Calculated properties

| Compound | Space group | Method | Remark | Result |
|---|---|---|---|---|
| Sc6As2S | C2/m | SevenNet-l3i5 (machine-learned potential) | - | isotropic shear modulus μ (Hill approximation) 28.64 GPa; VRH Young's modulus 76.26 GPa; Poisson's ratio (Voigt–Reuss–Hill average) 0.331; longitudinal sound velocity v_l (polycrystalline) 5.287 km s⁻¹; polycrystalline shear wave velocity 2.657 km s⁻¹; θ_D from elastic constants 323.9 K |
| rhombohedral Na3Bi3ZrS8 | R-3m, #166 | MACE-MPA-0 (machine-learned potential) | - | isotropic shear modulus μ (Hill approximation) 21.93 GPa; VRH Young's modulus 54.73 GPa; elastic tensor component C11 83.10 GPa; elastic tensor component C12 23.79 GPa; elastic tensor component C13 19.01 GPa; elastic tensor component C33 48.17 GPa |
| rhombohedral InGa3BP5 | R3m, #160 | DFT (PBEsol) | - | isotropic shear modulus μ (Hill approximation) 48.50 GPa; VRH Young's modulus 122.7 GPa; elastic tensor component C11 147.9 GPa; elastic tensor component C12 54.78 GPa; elastic tensor component C13 45.59 GPa; elastic tensor component C33 199.5 GPa |
| monoclinic CoSbO4 | C2/c, #15 | PET-OMat-S (machine-learned potential) | - | isotropic shear modulus μ (Hill approximation) 23.19 GPa; VRH Young's modulus 59.62 GPa; maximum zone-centre phonon frequency ω_max of the modelled cell 728.5 cm-1; Poisson's ratio (Voigt–Reuss–Hill average) 0.285; longitudinal sound velocity v_l (polycrystalline) 3.915 km s⁻¹; polycrystalline shear wave velocity 2.145 km s⁻¹ |
| V3CrAl2C2 | P3m1 | SevenNet-l3i5 (machine-learned potential) | - | isotropic shear modulus μ (Hill approximation) 64.35 GPa; VRH Young's modulus 171.0 GPa; elastic tensor component C11 250.4 GPa; elastic tensor component C12 127.8 GPa; elastic tensor component C13 119.4 GPa; elastic tensor component C33 264.7 GPa |
| tetragonal SrMgPdGe2 | I-4m2, #119 | MACE-MPA-0 (machine-learned potential) | - | isotropic shear modulus μ (Hill approximation) 34.35 GPa; VRH Young's modulus 86.56 GPa; elastic tensor component C11 104.5 GPa; elastic tensor component C12 24.88 GPa; elastic tensor component C13 45.32 GPa; elastic tensor component C33 104.0 GPa |
| tetragonal Pd8Ag | I4/mmm, #139 | EAM (force field) | - | isotropic shear modulus μ (Hill approximation) 45.93 GPa; VRH Young's modulus 127.2 GPa; elastic tensor component C11 257.8 GPa; elastic tensor component C12 125.2 GPa; elastic tensor component C13 165.8 GPa; elastic tensor component C33 219.3 GPa |
| hexagonal Hf6GaP2 | P-62m, #189 | SevenNet-0 (machine-learned potential) | - | isotropic shear modulus μ (Hill approximation) 40.51 GPa; VRH Young's modulus 110.7 GPa; elastic tensor component C11 188.8 GPa; elastic tensor component C12 120.3 GPa; elastic tensor component C13 113.8 GPa; elastic tensor component C33 172.3 GPa |
| hexagonal ScIrGa | P-62m, #189 | PET-OMat-S (machine-learned potential) | - | isotropic shear modulus μ (Hill approximation) 29.80 GPa; VRH Young's modulus 83.04 GPa; elastic tensor component C11 174.2 GPa; elastic tensor component C12 122.8 GPa; elastic tensor component C13 118.4 GPa; elastic tensor component C33 128.8 GPa |
| orthorhombic Mn3FeZn2Al2 | Fmmm, #69 | PET-OMat-S (machine-learned potential) | - | isotropic shear modulus μ (Hill approximation) 68.41 GPa; VRH Young's modulus 171.5 GPa; maximum zone-centre phonon frequency ω_max of the modelled cell 330.3 cm-1; energy relative to the composition-weighted average of Fe2ZnAl and Mn2ZnAl in their P4/mmm forms -4.611 meV atom⁻¹; Poisson's ratio (Voigt–Reuss–Hill average) 0.254; longitudinal sound velocity v_l (polycrystalline) 5.693 km s⁻¹ |
| MgCdZn2S4 | I-42m | PET-OMAD-S (machine-learned potential) | - | isotropic shear modulus μ (Hill approximation) 23.66 GPa; VRH Young's modulus 63.42 GPa; elastic tensor component C11 83.24 GPa; elastic tensor component C12 56.35 GPa; elastic tensor component C13 56.86 GPa; elastic tensor component C33 89.23 GPa |
| CaZrIr2Al | I-4m2 | MACE-MPA-0 (machine-learned potential) | - | isotropic shear modulus μ (Hill approximation) 28.15 GPa; VRH Young's modulus 77.71 GPa; elastic tensor component C11 125.1 GPa; elastic tensor component C12 88.48 GPa; elastic tensor component C13 94.75 GPa; elastic tensor component C33 193.4 GPa |
| tetragonal MgTiPdIn | P4mm, #99 | PET-OMat-S (machine-learned potential) | - | isotropic shear modulus μ (Hill approximation) 35.71 GPa; VRH Young's modulus 92.51 GPa; elastic tensor component C11 111.1 GPa; elastic tensor component C12 57.20 GPa; elastic tensor component C13 58.73 GPa; elastic tensor component C33 106.9 GPa |
| Co4Cu | R-3m | MEAM (force field) | - | isotropic shear modulus μ (Hill approximation) 76.86 GPa; VRH Young's modulus 203.7 GPa; elastic tensor component C11 314.8 GPa; elastic tensor component C12 143.8 GPa; elastic tensor component C13 131.8 GPa; elastic tensor component C33 304.5 GPa |
| TaNb12Sb3 | Pmmm | PET-OMat-S (machine-learned potential) | - | isotropic shear modulus μ (Hill approximation) 57.90 GPa; VRH Young's modulus 154.8 GPa; Poisson's ratio (Voigt–Reuss–Hill average) 0.337 |
| monoclinic Fe3PdPt3Ni2 | Cm, #8 | SevenNet-0 (machine-learned potential) | - | isotropic shear modulus μ (Hill approximation) 42.29 GPa; VRH Young's modulus 118.3 GPa; maximum zone-centre phonon frequency ω_max of the modelled cell 211.0 cm-1; energy relative to the composition-weighted average of Fe3Pt4Ni2 and Fe3Pd4Ni2 in their C2/m forms -8.781 meV atom⁻¹; Poisson's ratio (Voigt–Reuss–Hill average) 0.399; longitudinal sound velocity v_l (polycrystalline) 4.302 km s⁻¹ |
| rhombohedral RbCd4P2As | R-3m, #166 | WC | - | isotropic shear modulus μ (Hill approximation) 23.81 GPa; VRH Young's modulus 61.52 GPa; elastic tensor component C11 95.77 GPa; elastic tensor component C12 46.10 GPa; elastic tensor component C13 27.64 GPa |
| monoclinic Ni5O8 | C2/m, #12 | PET-OMat-S (machine-learned potential) | not the ground state | isotropic shear modulus μ (Hill approximation) 72.62 GPa; VRH Young's modulus 179.4 GPa; Poisson's ratio (Voigt–Reuss–Hill average) 0.235; longitudinal sound velocity v_l (polycrystalline) 6.175 km s⁻¹; polycrystalline shear wave velocity 3.635 km s⁻¹; θ_D from elastic constants 560.5 K |
| SiTe | Cmc21 | MACE-MPA-0+D3(BJ) (machine-learned potential) | - | isotropic shear modulus μ (Hill approximation) 15.92 GPa; VRH Young's modulus 40.18 GPa; Poisson's ratio (Voigt–Reuss–Hill average) 0.262 |
| orthorhombic Ti3Rh6SnGe2 | Immm, #71 | PET-OMAD-S (machine-learned potential) | - | isotropic shear modulus μ (Hill approximation) 77.46 GPa; VRH Young's modulus 205.4 GPa; maximum zone-centre phonon frequency ω_max of the modelled cell 263.0 cm-1; energy relative to the composition-weighted average of TiRh2Sn and TiRh2Ge in their I4/mmm forms 2.142 meV atom⁻¹; Poisson's ratio (Voigt–Reuss–Hill average) 0.326; longitudinal sound velocity v_l (polycrystalline) 5.503 km s⁻¹ |
| ZrHgS2 | C2/c | MACE-MPA-0 (machine-learned potential) | doubtful | isotropic shear modulus μ (Hill approximation) 15.19 GPa; VRH Young's modulus 38.65 GPa; Poisson's ratio (Voigt–Reuss–Hill average) 0.272; longitudinal sound velocity v_l (polycrystalline) 2.997 km s⁻¹; polycrystalline shear wave velocity 1.676 km s⁻¹; θ_D from elastic constants 184.4 K |
| rhombohedral ScPO3 | R3m, #160 | SevenNet-0 (machine-learned potential) | - | isotropic shear modulus μ (Hill approximation) 23.90 GPa; VRH Young's modulus 63.59 GPa; elastic tensor component C11 127.0 GPa; elastic tensor component C12 67.66 GPa; elastic tensor component C13 40.28 GPa; elastic tensor component C33 63.79 GPa |
| BaSrPt2In4 | P-1 | SevenNet-l3i5 (machine-learned potential) | - | isotropic shear modulus μ (Hill approximation) 12.44 GPa; VRH Young's modulus 33.78 GPa; maximum zone-centre phonon frequency ω_max of the modelled cell 122.7 cm-1; energy relative to the composition-weighted average of BaPtIn2 and SrPtIn2 in their Cmcm forms 6.697 meV atom⁻¹; Poisson's ratio (Voigt–Reuss–Hill average) 0.357; longitudinal sound velocity v_l (polycrystalline) 2.578 km s⁻¹ |
| tetragonal Ti2Rh2AsP | P-4m2, #115 | DFT (PBEsol) | - | isotropic shear modulus μ (Hill approximation) 62.31 GPa; VRH Young's modulus 167.7 GPa; energy relative to the composition-weighted average of TiRhAs and TiRhP in their F-43m forms 5.048 meV atom⁻¹; Poisson's ratio (Voigt–Reuss–Hill average) 0.346; longitudinal sound velocity v_l (polycrystalline) 6.107 km s⁻¹; polycrystalline shear wave velocity 2.966 km s⁻¹ |